With r2SCAN meta-GGA, we obtain for a free-standing (111) slab, 3.1 nm thick, of cubic Cu (space group Fm-3m, cubic) (slab of 15 atomic layers, ordered N adlayer (9 atoms/nm²) on the top surface) (remark: the adsorbed layer is unstable against desorbing as molecules) a density of states at the Fermi level (per atom of the conductor) of 0.301 states/(eV atom). Calculations on C atoms randomly occupying interstitial sites in cubic RhAl (space group Pm-3m, cubic) (11.8 defects per 100 lattice sites) with LDA on PBEsol geometries (remark: a cell changed shape, which a film might not allow; not fully relaxed) yield a density of states at the Fermi level of 0.35 states/(eV atom). Calculations on a free-standing 1.07 nm thick (001) film of TiSi2 (space group Fddd) (with a the shortest axis and c the longest, 5 atomic layers, with 5.1 H atoms/nm² adsorbed in an ordered layer on the top face) with PBEsol on rescaled r2SCAN geometries yield a density of states at the Fermi level (per atom of the conductor) of 0.425 states/(eV atom). Calculations on a free-standing 0.65 nm thick (0001) film of Os (space group P63/mmc) (3 atomic layers) with r2SCAN meta-GGA yield a density of states at the Fermi level of 0.754 states/(eV atom). With PBEsol on rescaled r2SCAN geometries, we obtain for a free-standing 1.2 nm diameter [100] nanowire of CoSi2 (space group Fm-3m) (48 atoms per repeat, as Co16Si32) (remark: functionals differ widely on its moments; its moments gain little, and may vanish with more k-points) a density of states at the Fermi level of 0.384 states/(eV atom). Calculations on amorphous Rh65N35 (melt-quenched) with r2SCAN on PBEsol geometries (remark: some light atoms bonded to each other; partly a metal with trapped N2 molecules; not fully relaxed; a learned potential made the glass) yield a density of states at the Fermi level of 0.70 states/(eV atom). Calculations on O atoms randomly occupying interstitial sites in cubic W (space group Im-3m, cubic) (3.0 defects per 100 lattice sites) with r2SCAN on PBEsol geometries yield a density of states at the Fermi level of 0.42 states/(eV atom). Calculations on a free-standing (110) slab, 3.06 nm thick, of cubic Au (space group Fm-3m, cubic) (21-atomic-layer-thick film) with PBEsol + non-self-consistent spin-orbit coupling on rescaled r2SCAN geometries yield a density of states at the Fermi level of 0.330 states/(eV atom). With r2SCAN on PBEsol geometries, we obtain for randomly placed P atoms on Ru sites in Ru (space group P63/mmc) (12.0 per 100 lattice sites) a density of states at the Fermi level of 0.78 states/(eV atom). With r2SCAN on PBEsol geometries, we obtain for a random distribution of aluminum vacancies in monoclinic CuAl (space group C2/m, monoclinic) (defect-to-lattice-site ratio 3.0:100, corresponding to 6% of the aluminum positions) a density of states at the Fermi level of 0.20 states/(eV atom). Calculations on a freestanding nanowire (growth direction [100], diameter 0.77 nm) of orthorhombic NiSi (space group Pnma, orthorhombic) (20-atom Ni<sub>10</sub>Si<sub>10</sub> repeat unit) with RPBE on rescaled r2SCAN geometries (remark: partly reconstructed from the ideal cut) yield a density of states at the Fermi level of 0.589 states/(eV atom). With DFT (PBEsol), we obtain for disorder due to antisite defects in cubic V<sub>3</sub>Si (space group Pm-3n, cubic) (degree of long-range order η = 0.75, 1 for perfect order, 0 for a random alloy) a density of states at the Fermi level of 1.0 states/(eV atom) and an energy above the perfect crystal of 0.084 eV/atom.